Calculated properties

MgNbZnNi (space group F-43m) was studied in r2SCAN meta-GGA, where its electrical resistivity at 300 K equals 55.5 μΩ·cm.

magnesium boronitride (space group P4/mmm) was studied in rVV10 (remark: without LO-TO splitting), where its top zone-centre optical mode equals 1714 cm-1.

Sc5AlN6 (space group Pmmm) was studied in TASK, where its calculated minimum direct band gap equals 1.010 eV.

Within TASK, orthorhombic diantimony trisulfide is found to have a calculated band-gap energy of 1.96 eV. Experiment gives it a band gap of 1.7 eV (0 K).

CsRbK2Zn2O4 (space group Amm2) was studied in SevenNet-l3i5 (machine-learned potential), where its bulk modulus equals 23 GPa.

Sc2O3 (space group R-3) was studied in DFT (PBEsol), where its lowest q = 0 optical phonon frequency ν_opt (minus sign if imaginary) equals 191.8 cm-1, its average ε∞ equals 4.566, its orientationally averaged refractive index in the long-wavelength limit equals 2.137 and its refractive index difference ne − no equals -0.141. Experiment gives Sc2O3 (Ia-3) an electronic permittivity of 4 (square of refractive index). Experiment gives Sc2O3 (phase not stated) a refractive index of 1.994 (at 589 nm, only one index listed).

Within PBEsol+DMFT, Ba2TaVN6 (space group Amm2) is found to have a highest long-lived on-site d-electron moment in the paramagnetic (PM) phase of 0.027 Bohr magnetons and a max. d-shell μ_inst of 1.623 Bohr magnetons.

SiGeCl4 (space group Pmn21) was studied in rVV10, where its average volume per atom equals 28.1 A^3/atom.

Within DFT-LDA, NaLiSe (space group P4/nmm) (remark: without LO-TO splitting) is found to have a top zone-centre optical mode of 419 cm-1.

Zr2CuAs4 (space group P-4m2) (+1.5% biaxial strain in the (001) plane, other dimensions held) was studied in DFT (PBEsol), where its average DOS within approximately ±0.2 eV of the Fermi level equals 0.251 states/eV per atom, its strain energy per atom equals 6.959 meV per atom and its mean in-plane stress σ∥ (positive = tensile) equals 4.037 GPa.

CsLiCdSe2 (space group I-4m2) was studied in MACE-MPA-0+D3(BJ) (machine-learned potential) (remark: without LO-TO splitting), where its top zone-centre optical mode equals 312 cm-1.

La2GaSi2 (space group P4/mbm) was studied in r2SCAN meta-GGA, where its ρ equals 5.474 g/cm^3, its average nearest-neighbour interatomic distance equals 2.779 Å, its unit-cell parameter a equals 7.395 Å, its cell parameter along the c axis equals 4.478 Å and its mean distance d_avg of the 15 nearest atoms from the La site equals 3.471 Å.